We ran transition-state theory on r2SCAN+rVV10 on the reaction RuCpEt(CO)2 → Ru(C5H5)Et(CO)* + CO* (RuCpEt(CO)2 = dicarbonyl(cyclopentadienyl)(ethyl)ruthenium) at a full inhibitor layer of butanethiol (bound by BuSH → C4H9S* + ½ H2; 6.1 per nm²) on clean Cu(111) (supercell area 1.48 nm², p_gas = 10 Pa) (remark: not checked against measurements; a surface atom is drawn up, over an unknown barrier; from a constrained structure, not a true saddle; its electronic state is in doubt; with estimated vibrations) and found that its activation energy of the reaction from the adsorbed state, from the local Arrhenius slope at 250 °C is 3.95 eV, its log₁₀ of the Arrhenius prefactor for the surface reaction starting from the adsorbed state, in s⁻¹, at 250 °C is 12.2, its log10 of the forward rate constant from the adsorbed state (s⁻¹) at 250 °C is -25.8 and its log10 of the reaction probability at 250 °C is -41.1.
We ran r2SCAN+rVV10 on the reaction O-H* + Ru(tmm)(CO)3 → O-Ru(CO)3(tmm·H)* (Ru(tmm)(CO)3 = tricarbonyl(trimethylenemethane)ruthenium) at a full inhibitor layer of aniline (bound by aniline + OH* → C6H6N* + H2O; 3.6 per nm²), less one molecule per cell, on wurtzite CoO(0001) with 5.7 bridging OH per nm² (a model of cobalt's native oxide) (1.40 nm² cell) (remark: an unconfirmed saddle) and found that its transition-state Bader charge of the reacting O atom is -1.23 e, its transition-state Bader charge of the reacting H atom is 0.55 e, its transition-state Bader charge of the reacting Ru atom is 0.95 e and its transition-state Bader charge of the reacting C atom is -0.13 e.
When the reaction [C4H9S]* + Ru(tmm)(CO)3 → [C4H9S]Ru(tmm)(CO)2* + CO (Ru(tmm)(CO)3 = tricarbonyl(trimethylenemethane)ruthenium) at a full inhibitor layer of butanethiol (bound by BuSH → C4H9S* + H*; 0.8 per nm²) on bare amorphous HfO2 (1.19 nm² cell, gas at 10 Pa) is calculated with transition-state theory on optB88-vdW//r2SCAN+rVV10 (remark: not checked against measurements; an unconfirmed saddle; one patch of a glass that a learned potential made; with estimated vibrations), the activation energy of the reaction from the adsorbed state, from the local Arrhenius slope at 250 °C is 1.71 eV, the log10 of the forward rate constant from the adsorbed state (s⁻¹) at 250 °C is -3.4, the log10(k_−1/s⁻¹) for the reverse step at 250 °C is 4.0 and the log10 of the reaction probability at 250 °C is -9.1.
We ran r2SCAN+rVV10 on the reaction [C6H5N]H* + Rh(acac)3 → [C6H5N]Rh(acac)2* + Hacac (Rh(acac)3 = tris(acetylacetonato)rhodium) at a full inhibitor layer of aniline (bound by aniline → C6H6N* + ½ H2; 1.9 per nm²) on bare Ru(0001) (1.57 nm² cell) and found that its transition-state Bader charge of the reacting N atom is -1.07 e, its transition-state Bader charge of the reacting H atom is 0.64 e, its transition-state Bader charge of the reacting Rh atom is 1.38 e and its transition-state Bader charge of the reacting O atom is -1.20 e.
We ran rev-vdW-DF2//r2SCAN+rVV10 on bis(acetylacetonato)dioxomolybdenum adsorbed on a full inhibitor layer of aniline (bound by aniline → C6H6N* + ½ H2; 2.7 per nm²), less one molecule per cell, on bare W(110) (1.48 nm² cell) (remark: not checked against measurements) and found that its adsorption energy for molecular (undissociated) adsorption, negative if favourable is -4.32 eV.
When the reaction Ru(EtCp)2 → C14H17Ru* + H* (by C-H scission, on the surface's metal atoms; Ru(EtCp)2 = bis(ethylcyclopentadienyl)ruthenium) at a full inhibitor layer of CF3C2H4SH (bound by CF3C2H4SH → C3H4SF3* + ½ H2; 5.6 per nm²) on bare TiN(100) (1.78 nm² cell, gas at 10 Pa) is calculated with transition-state theory on rev-vdW-DF2//r2SCAN+rVV10 (remark: not checked against measurements; from a constrained structure, not a true saddle; with estimated vibrations), the activation energy of the reaction from the adsorbed state, from the local Arrhenius slope at 250 °C is 6.82 eV, the log10 of the forward rate constant from the adsorbed state (s⁻¹) at 250 °C is -52.2 and the log10 of the reaction probability at 250 °C is -65.4.
When the reaction [C5H4N]* + HfCl4 → Cl* + [C5H4N]HfCl3* at a full inhibitor layer of pyridine (bound by pyridine → C5H4N* + ½ H2; 5.2 per nm²) on clean c-TaN(100), distorted (supercell area 1.54 nm², p_gas = 10 Pa) is calculated with transition-state theory on optB88-vdW//r2SCAN+rVV10 (remark: not checked against measurements; from a constrained structure, not a true saddle; its electronic state is in doubt; the ideal slab's distortion is peculiar to this cell; the reference layer relaxed to a lower form; with estimated vibrations), the log10 of the forward rate constant from the adsorbed state (s⁻¹) at 250 °C is -29.0.
When bis(ethylcyclopentadienyl)ruthenium adsorbed on a full inhibitor layer of (3-aminopropyl)triethoxysilane (bound by APTES → SiC9H22NO3* + H*; 1.7 per nm²), less one molecule per cell, on NH₂/NH-terminated amorphous Si₃N₄ (4.3 NH₂/nm², 4.3 NH/nm²) (supercell area 1.16 nm², p_gas = 10 Pa) is calculated with transition-state theory on optB88-vdW//r2SCAN+rVV10 (remark: not checked against measurements; one patch of a glass that a learned potential made; the slab has a lower form; with estimated vibrations), the log10 of the equilibrium fractional coverage of the molecular (non-dissociated) precursor state at 250 °C, ignoring its reactions is -0.7.
We ran ωB97M-V//r2SCAN+rVV10 on the reaction Ru(C6H6)* + H2 → Ru(H2)* + C6H6 (with the co-reactant's H-H bond parted) on hydroxylated monoclinic ZrO2(-111), with 4.5 bridging OH per nm², carrying the product of Ru(C6H6)(chd) → Ru(C6H6)* + chd (1.33 nm² cell) (remark: not checked against measurements) and found that its reaction energy to the fully separated products, referenced to the separated reactants is 1.35 eV.
We ran transition-state theory on optB88-vdW//r2SCAN+rVV10 on the reaction MoCl5 → MoCl4* + Cl* at a full inhibitor layer of (dimethylamino)trimethylsilane (bound by SiMe3(NMe2) + H* → SiC3H9* + C2H7N; 2.7 per nm²), less one molecule per cell, on amorphous MoO3 with 4.1 OH per nm² (a model of molybdenum's native oxide) (1.46 nm² cell, gas at 10 Pa) (remark: not checked against measurements; a structure isn't fully relaxed; a surface atom is drawn up, over an unknown barrier; from a constrained structure, not a true saddle; one patch of a glass that a learned potential made; the product can fall back, so it assumes a further step that takes 1 s; with estimated vibrations) and found that its common logarithm of the net per-site reaction rate in s⁻¹ at 250 °C, competition from other reactions ignored is -5.0, its common logarithm of the net per-site reaction rate in s⁻¹ at 400 °C, competition from other reactions ignored is -6.9 and its common logarithm of the net per-site reaction rate in s⁻¹ at 550 °C, competition from other reactions ignored is -8.1.
We ran transition-state theory on HSE06-D3(BJ)//r2SCAN+rVV10 on the reaction O-H* + RuCp2 → O-Ru(C5H5)* + CpH (RuCp2 = bis(cyclopentadienyl)ruthenium) on non-crystalline InGaZnO₄ with 6.9 surface OH groups per square nanometer (supercell area 1.16 nm², p_gas = 10 Pa) (remark: r2SCAN+rVV10 missed its lab check on sticking probabilities; one patch of a glass that a learned potential made; the product can fall back, so it assumes a further step that takes 1 s; the slab has a lower form; with estimated vibrations) and found that its common logarithm of the net per-site reaction rate in s⁻¹ at 150 °C, competition from other reactions ignored is -17.0, its common logarithm of the net per-site reaction rate in s⁻¹ at 250 °C, competition from other reactions ignored is -12.8, its common logarithm of the net per-site reaction rate in s⁻¹ at 350 °C, competition from other reactions ignored is -10.1 and its common logarithm of the net per-site reaction rate in s⁻¹ at 450 °C, competition from other reactions ignored is -8.5.
When the reaction Hf(NEtMe)4 → C12H31HfN4* + H* (by C-H scission; Hf(NEtMe)4 = tetrakis(ethylmethylamido)hafnium) on pristine W-terminated WC(0001) surface (supercell area of 0.88 nm²) is calculated with RPBE//r2SCAN+rVV10 (remark: r2SCAN+rVV10 missed its lab check on barriers; a lower, reacted state exists; crowded by its periodic images), the activation barrier from the adsorbed state is 0.58 eV.
When the reaction O-[C10H23Si]* + HfCl4 → O-HfCl3* + [C10H23Si]Cl at a full inhibitor layer of (dimethylamino)dimethyl(octyl)silane (bound by SiMe2(nOct)(NMe2) + H* → SiC10H23* + C2H7N; 2.8 per nm²) on non-crystalline SiO₂ with 4.1 surface OH groups per square nanometer (supercell area of 1.45 nm²) is calculated with r2SCAN+rVV10 (remark: an unconfirmed saddle; one patch of a glass that a learned potential made; the slab has a lower form), the Si–Cl distance between the reacting atoms in the transition state is 2.36 Å, the Hf–O distance between the reacting atoms in the transition state is 2.17 Å, the Si–O distance between the reacting atoms in the transition state is 2.22 Å and the Hf–Cl distance between the reacting atoms in the transition state is 2.46 Å.
When the reaction MoO2(acac)2 → MoO(acac)2* + O* (MoO2(acac)2 = bis(acetylacetonato)dioxomolybdenum) on bare Pt(111) (1.67 nm² cell) is calculated with r2SCAN+rVV10 (remark: an unconfirmed saddle; its electronic state is in doubt), the transition-state Bader charge of the reacting Pt atom is -0.03 e, the transition-state Bader charge of the reacting Mo atom is 2.38 e and the transition-state Bader charge of the reacting O atom is -0.81 e.
We ran transition-state theory on optB88-vdW//r2SCAN+rVV10 on the reaction O-[C3H9Si]* + Hf(NMe2)4 → O-Hf(NMe2)3* + [C3H9Si]NMe2 (Hf(NMe2)4 = tetrakis(dimethylamido)hafnium) at a full inhibitor layer of (dimethylamino)trimethylsilane (bound by SiMe3(NMe2) + H* → SiC3H9* + C2H7N; 3.4 per nm²) on Si(100)-(2×1), with one OH and one H on each dimer, and every OH on the same side of the row (1.18 nm² cell, gas at 10 Pa) (remark: not checked against measurements; from a constrained structure, not a true saddle; the final products' energy is unknown; with estimated vibrations) and found that its common logarithm of the net per-site reaction rate in s⁻¹ at 150 °C, competition from other reactions ignored is -50.4, its common logarithm of the net per-site reaction rate in s⁻¹ at 250 °C, competition from other reactions ignored is -41.8 and its common logarithm of the net per-site reaction rate in s⁻¹ at 350 °C, competition from other reactions ignored is -35.9.
When the reaction C2H3O* → CH3* + CO* at a full inhibitor layer of acetic acid (bound by AcOH → C2H3O* + O* + ½ H2; 3.9 per nm²) on clean Mo(110) (supercell area of 1.54 nm²) is calculated with transition-state theory on optB88-vdW//r2SCAN+rVV10 (remark: r2SCAN+rVV10 missed its lab check on layers' densities and losses; faster ways of decomposing weren't searched; the product can fall back, so it assumes a further step that takes 1 s; the products may lie far above their lowest places; with estimated vibrations), the common logarithm of the net per-site reaction rate in s⁻¹ at 150 °C, competition from other reactions ignored is -11.1.
When the reaction [C3H9O3Si]* + MoCl5 → Cl* + [C3H9O3Si]MoCl4* at a full inhibitor layer of trimethoxy(propyl)silane (bound by Si(nPr)(OMe)3 → SiC6H15O3* + ½ H2; 1.4 per nm²), less one molecule per cell, on clean Co(0001) (supercell area 1.47 nm², p_gas = 10 Pa) is calculated with transition-state theory on rev-vdW-DF2//r2SCAN+rVV10 (remark: not checked against measurements; a higher saddle may lie on the way; an upper limit; its electronic state is in doubt; other bonds change too; with estimated vibrations), the common logarithm of the net per-site reaction rate in s⁻¹ at 250 °C, competition from other reactions ignored is 4.1, the common logarithm of the net per-site reaction rate in s⁻¹ at 400 °C, competition from other reactions ignored is 4.1 and the common logarithm of the net per-site reaction rate in s⁻¹ at 550 °C, competition from other reactions ignored is 4.0.
When tricarbonyl(trimethylenemethane)ruthenium adsorbed on a full inhibitor layer of (dimethylamino)trimethylsilane (bound by SiMe3(NMe2) → SiC5H14N* + H*; 2.7 per nm²), less one molecule per cell, on CoSi₂(111) (bare, Si-Co-Si termination) (supercell area 1.10 nm², p_gas = 10 Pa) is calculated with transition-state theory on r2SCAN+rVV10 (remark: not checked against measurements; with estimated vibrations), the log10 of the equilibrium fractional coverage of the molecular (non-dissociated) precursor state at 250 °C, ignoring its reactions is -7.7.
We ran transition-state theory on rev-vdW-DF2//r2SCAN+rVV10 on bis(ethylcyclopentadienyl)ruthenium adsorbed on a full inhibitor layer of aniline (bound by aniline + OH* → C6H6N* + H2O; 4.9 per nm²) on hydroxylated (0001) face of hexagonal wurtzite ZnO with OH in bridging positions at 5.6 groups per nm² (supercell area of 1.44 nm²) (remark: not checked against measurements; the polar slab has an unscreened field; with estimated vibrations) and found that its activation energy for molecular desorption from the Arrhenius equation at 250 °C is 0.57 eV, its log10[k_des,mol (s⁻¹)] at 150 °C is 11.4 and its log10[k_des,mol (s⁻¹)] at 250 °C is 12.8.